{"formula": "ordered Hf0.5Zr0.5Ir", "sg": "Cmcm", "xc": "r²SCAN", "volume [Å³ per atom]": 18.1}
{"formula": "Tl8Mo3O20(SeO4)", "sg": "P1", "xc": "r²SCAN", "volume [Å³ per atom]": 13.2}
{"formula": "Ta4MnAl7", "sg": "R-3m", "xc": "r²SCAN", "volume [Å³ per atom]": 15.3}
{"formula": "orthorhombic lanthanum indium oxide", "xc": "r²SCAN+rVV10", "bulk modulus [GPa]": 154}
{"formula": "HoIrSb", "sg": "Pnma", "xc": "r²SCAN", "volume [Å³ per atom]": 20.9}
{"formula": "ZnAl", "sg": "P4/nmm", "xc": "r²SCAN", "density [g/cm³]": 5.07, "energy above competing phases [meV/atom]": 20, "cohesive energy [eV/atom]": 2.51, "states at Fermi level [per eV per atom]": 0.27}
{"formula": "LaMgAlSiN4", "sg": "I-4", "xc": "r²SCAN", "magnetic moment [μB per atom]": 0.00}
{"formula": "PdInSn", "sg": "F-43m", "xc": "r²SCAN", "formation energy [eV per atom]": -0.44}